Simulation summary

| compound | system | functional | remark | result |
|---|---|---|---|---|
| Cu2O(100) slab with 5.6 bridge-bonded OH per nm² (native Cu oxide model) | reaction Hf(NMe2)4 → Hf(NMe2)3* + NMe2* (Hf(NMe2)4 = tetrakis(dimethylamido)hafnium) at a full inhibitor layer of ethanol (bound by EtOH + OH* → C2H5O* + H2O; 5.6 per nm²), A = 1.43 nm² per cell | optB88-vdW//r2SCAN+rVV10 | not checked against measurements; a surface atom is drawn up, over an unknown barrier; from a constrained structure, not a true saddle | TS energy relative to separated reactants 3.51 eV; activation barrier relative to the adsorbed state 4.31 eV |
| gaseous Ga(acac)3 | from the crystal with space group P21/c, 4 formula units per primitive cell, hypothetical packing copied from the Al analogue | rev-vdW-DF2 | - | dipole moment magnitude 0.17 D; d_avg(Ga–O) 1.979 Å |
| amorphous SiO2 with 4.1 OH per nm² | etch step (*O)SiF3 + H2(g) → *OH + SiHF3(g) (H2 breaking the last Si-O back bond; once the site has reacted with 2 HF), at the Si that starts bonded to F at 1.56, F at 1.57, F at 1.57 and O at 1.60 Å, whose 1.60 Å bond breaks, 1.45 nm² cell | r2SCAN+rVV10 | one patch of a glass that a learned potential made; one site of one small amorphous model; the surface is metastable, as it has a lower form | Si-H distance at the transition state (a bond that the reaction forms) 1.63 Å; O-H distance at the transition state (a bond that the reaction forms) 1.17 Å; TS bond distance of the H–H bond cleaved in the reaction 1.10 Å; silicon–oxygen separation in the transition state for the bond that breaks 1.79 Å; TS imag. freq. (lower limit) 1249 cm⁻¹ |
| amorphous In-Ga-Zn oxide (In:Ga:Zn = 2:2:1) | O atom (of a hydroxyl; neighbours Ga at 1.82 Å (which has 4 O), In at 2.13 Å (6 O); H at 1.010 Å; 1.01 Å from the defect) at interstitial H (charge +1; as a hydroxyl; nearest metals Ga at 2.3 Å, Ga at 2.3 Å, Zn at 2.4 Å, Zn at 2.5 Å and In at 2.6 Å) | r²SCAN | such values missed their lab check; a learned potential made the glass; includes a lasting rearrangement of the glass | C_Q (e²qQ/h) of ¹⁷O 5.19 MHz; EFG tensor asymmetry 0.41 |